crystal, case, functional, remark, result
"near-interface Ga dangling bond backed by three As, HfO2 on GaAs(110)", "1.0 Å into the GaAs from interface 2, the lower (110) face of GaAs against HfO2, total charge 0, reaction: Ga• + HCl → Ga-Cl + H", LC-ωPBE, "one path at one site in one model; the released atom ends up bonded, not free; an end point may not be fully relaxed; not checked against measurements", formation energy of the initial state from the neutral dangling bond and gas-phase HCl 1.22 eV; ΔETS vs. DB⁰ + HCl(g) 1.88 eV; ΔEFS vs. DB⁰ + HCl(g) 0.00 eV
In dangling bond (back-bonded to two P and one O) near the Al2O3/In-terminated InP(001) interface, "0.5 Å into the InP from interface 1, the upper cation-terminated (001) face of InP against Al2O3, total charge 0, reaction: In• + HCl → In-Cl + H", r2SCAN, "one path at one site in one model; the released atom ends up bonded, not free; not checked against measurements", formation energy of the initial state from the neutral dangling bond and gas-phase HCl -0.17 eV
a Si dangling bond (backed by two Si and one O) near the interface of HfSiO4 on Si(001), "0.6 Å into the Si from interface 2, the lower (001) face of Si against HfSiO4, total charge 0, reaction: Si• + HCl → Si-Cl + H", LC-ωPBE, "one path at one site in one model; the released atom ends up bonded, not free; an end point may not be fully relaxed; not checked against measurements", formation energy of the initial state from the neutral dangling bond and gas-phase HCl 0.82 eV